Computed values

K₂V₄F₁₃ (I4/mmm) by DFT-r2SCAN → density ρ 3.52 g/cm^3, decomposition energy ΔEd (compound minus competing phases) 56 meV/atom, cohesive energy of the solid 4.87 eV/atom
Al₃SbTe₆ (P31m) by r2SCAN+rVV10 → density ρ 4.76 g/cm^3, decomposition energy ΔEd (compound minus competing phases) 53 meV/atom, cohesive energy of the solid 3.28 eV/atom
RbYbI₃ (Pnma) by DFT-PBE → density ρ 4.84 g/cm^3, decomposition energy ΔEd (compound minus competing phases) 2 meV/atom, cohesive energy of the solid 2.80 eV/atom
RaO (radium oxide) (Fm3̄m) by r2SCAN+rVV10 → density ρ 8.68 g/cm^3, cohesive energy of the solid 4.86 eV/atom
Ta₃Os₃BeSi₂ (P6̄2m) by DFT-r2SCAN → density ρ 15.32 g/cm^3, decomposition energy ΔEd (compound minus competing phases) 45 meV/atom, cohesive energy of the solid 7.37 eV/atom, Fermi-level density of states 0.38 per eV per atom
Sc₆ZnGa (Fm3̄m) by DFT-r2SCAN → density ρ 3.98 g/cm^3, decomposition energy ΔEd (compound minus competing phases) 74 meV/atom, cohesive energy of the solid 3.79 eV/atom, Fermi-level density of states 0.97 per eV per atom
KNbWO₆ (Ima2) by DFT-r2SCAN → density ρ 4.86 g/cm^3, decomposition energy ΔEd (compound minus competing phases) 11 meV/atom, cohesive energy of the solid 6.18 eV/atom
LiIrH₈ (I4̄) by DFT-r2SCAN → density ρ 3.85 g/cm^3, decomposition energy ΔEd (compound minus competing phases) 36 meV/atom, cohesive energy of the solid 2.88 eV/atom
Mg₁₃TlPb₅ (P3m1) by DFT-r2SCAN → density ρ 5.22 g/cm^3, decomposition energy ΔEd (compound minus competing phases) 57 meV/atom, cohesive energy of the solid 2.11 eV/atom, Fermi-level density of states 0.20 per eV per atom
CsLiMg₂Bi₂ (P3̄m1) by DFT-r2SCAN → density ρ 5.14 g/cm^3, decomposition energy ΔEd (compound minus competing phases) 31 meV/atom, cohesive energy of the solid 2.26 eV/atom
Tl2PdF4 (I4/mmm) by DFT-r2SCAN → density ρ 7.77 g/cm^3, cohesive energy of the solid 3.40 eV/atom
BiAlO3 (R3m) by DFT-r2SCAN → density ρ 8.40 g/cm^3, cohesive energy of the solid 5.14 eV/atom; vs experiment: BiAlO3 (perovskite, R3c): density 8.201 g/cm³ (from unit-cell volume)
CaIr₂Ge₂ (I4/mmm) by DFT-PBE → density ρ 10.31 g/cm^3, decomposition energy ΔEd (compound minus competing phases) -88 meV/atom, cohesive energy of the solid 5.46 eV/atom, Fermi-level density of states 0.27 per eV per atom
LaCu₅Ge₃ (Cmcm) by DFT-r2SCAN → density ρ 7.74 g/cm^3, decomposition energy ΔEd (compound minus competing phases) 45 meV/atom, cohesive energy of the solid 4.18 eV/atom, Fermi-level density of states 0.39 per eV per atom
CuMnF6 (Imma) by DFT-r2SCAN → density ρ 2.95 g/cm^3, decomposition energy ΔEd (compound minus competing phases) 40 meV/atom, cohesive energy of the solid 3.86 eV/atom
Ba₂YCu₃O₈ (P4/mmm) by DFT-r2SCAN → density ρ 6.58 g/cm^3, decomposition energy ΔEd (compound minus competing phases) 88 meV/atom, cohesive energy of the solid 4.94 eV/atom, Fermi-level density of states 0.35 per eV per atom